TiTaVAl5 [No. 123] / PET-OMAD-S (machine-learned potential) / formation energy from the elements: -0.29 eV per atom